First-principles data

formula & case & theory & remark & angle between the chain axis and the surface normal [degrees] \\
\hline
clean Al(111) single-crystal surface & ordered monolayer of the amine C18H39N (R-NH2 → RNH2*, R = octadecyl), grafting density 3.63 molecules/nm², 1 per simulation cell & rev-vdW-DF2 & this kind of calculation missed its lab check; such tilts were far too large & 49 \\